{"compound": "IrAl(110)/SiO2(0001) coincidence interface (α-quartz, O-terminated), Ir on Al site", "system": "antisite coverage of 1 per 1.27 nm², lattice matching 10:6 (surface cells), θ = 0°, ε(SiO2) = 1.4%, -0.6%", "method": "r2SCAN meta-GGA", "remark": "not checked against measurements; an idealized interface, with no sites tried inside the SiO2; the partner has distorted; the host has moments that may be an artifact", "min E_seg vs. substitutional solute in bulk IrAl (E_seg < 0: segregation favored) [eV]": -0.97}
{"compound": "IrAl (CsCl prototype), Σ3 (111)[1-10] symmetric tilt grain boundary, Cl on Al site", "system": "1 solute atom per 0.62 nm²", "method": "DFT (PBEsol)", "remark": "not checked against measurements", "min E_seg vs. substitutional solute in bulk IrAl (E_seg < 0: segregation favored) [eV]": -1.39}
{"compound": "silicon on Ir sites in the IrAl(110) / Ta-terminated WC-type TaN(0001) coincidence interface", "system": "solute on the most compressed Ir site, one per 1.14 nm², 9:16 cell match, 5.9° rotation, TaN strain -0.4% and -4.2%", "method": "r2SCAN meta-GGA", "remark": "not checked against measurements; an idealized interface, with no sites tried inside the TaN", "energy of the segregated solute minus that of the solute on a substitutional site in bulk IrAl [eV]": 0.05}